Calculated properties

DFT-PBEsol predicts that Hf2Fe2RhPdAl2 (space group P-4m2) has a density of 10.49 g/cm³, a mean distance to the nearest neighbour of 2.655 Å, a lattice constant a of 4.340 Å, a lattice constant c of 6.152 Å and a mean distance from the Hf site to its 8 nearest neighbours of 2.660 Å. DFT-r2SCAN gives Ca<sub>6</sub>NAsBi<sub>2</sub> (space group Fm-3m) a density of 4.449 g/cm³, a mean distance to the nearest neighbour of 2.705 Å, a lattice constant a of 10.37 Å and a mean distance from the Ca site to its first shell of neighbours of 2.420 Å. DFT-r2SCAN gives TaNi2B4 (space group Immm) a density of 9.451 g/cm³, a mean distance to the nearest neighbour of 1.937 Å, a lattice constant a of 3.028 Å, a lattice constant b of 3.182 Å, a lattice constant c of 12.46 Å and a mean distance from the Ni site to its 7 nearest neighbours of 2.194 Å. DFT-PBEsol predicts that NaRhSe<sub>2</sub> (space group R-3m) has a density of 5.868 g/cm³, a mean distance to the nearest neighbour of 2.618 Å, a lattice constant a of 3.770 Å, a lattice constant c of 19.57 Å and a mean distance from the Na site to its 6 nearest neighbours of 2.985 Å. DFT-r2SCAN predicts that Cs<sub>2</sub>KVBr<sub>6</sub> (space group Fm-3m) (spins antiparallel between neighbouring (111) planes) has a density of 3.835 g/cm³ and a mean distance to the nearest neighbour of 2.894 Å. DFT-PBEsol gives SnSi<sub>2</sub> (space group P6/mmm) a density of 4.964 g/cm³, a mean distance to the nearest neighbour of 2.639 Å, a lattice constant a of 4.178 Å, a lattice constant c of 3.870 Å and a shortest distance from Sn to another atom of 3.092 Å. HSE06+D3 gives C<sub>12</sub>H<sub>18</sub>Cd<sub>2</sub>Cl<sub>4</sub>N<sub>6</sub>Te<sub>2</sub> (space group P-1) a density of 2.496 g/cm³, a mean distance to the nearest neighbour of 1.362 Å, a lattice constant a of 7.801 Å, a lattice constant b of 8.852 Å, a lattice constant c of 8.922 Å and a mean distance from the Te site to its first shell of neighbours of 2.081 Å. DFT-r2SCAN gives RhPt<sub>3</sub> (space group Pm-3m) (+2.4% biaxial strain parallel to (001)) a density of 18.86 g/cm³, a mean distance to the nearest neighbour of 2.754 Å, a shortest distance from Pt to its first shell of neighbours of 2.754 Å, a longest distance from Pt to its first shell of neighbours of 2.828 Å and a strain normal to the (001) plane of -3.066 %. DFT-r2SCAN gives A15 Nb<sub>3</sub>Pt (space group Pm-3n) (-1% biaxial strain parallel to (110)) a density of 11.50 g/cm³, a mean distance to the nearest neighbour of 2.648 Å, a shortest distance from Pt to its first shell of neighbours of 2.868 Å, a longest distance from Pt to its first shell of neighbours of 2.906 Å and a strain normal to the (110) plane of 0.973 %. Experiment gives unstrained Nb3Pt (Pm-3n) a density of 11.5 g/cm³. DFT-PBEsol gives K<sub>2</sub>ScTlF<sub>6</sub> (space group R3) a density of 4.091 g/cm³, a mean distance to the nearest neighbour of 2.204 Å, a lattice constant a of 6.444 Å, a lattice constant c of 29.90 Å and a mean distance from the F site to its first shell of neighbours of 2.020 Å. DFT-r2SCAN gives Ta4Ru5 (space group I4/mmm) a density of 14.56 g/cm³, a mean distance to the nearest neighbour of 2.659 Å, a lattice constant a of 8.400 Å, a lattice constant c of 3.972 Å and a mean distance from the Ru site to its 12 nearest neighbours of 2.765 Å. DFT-HSE06 gives PbZrO<sub>3</sub> (space group R-3c) a density of 8.172 g/cm³, a mean distance to the nearest neighbour of 2.189 Å, a lattice constant a of 5.851 Å, a lattice constant c of 14.25 Å and a mean distance from the Pb site to its 3 nearest neighbours of 2.553 Å. As measured, PbZrO3 (Pbam) has a density of 8.3 g/cm³.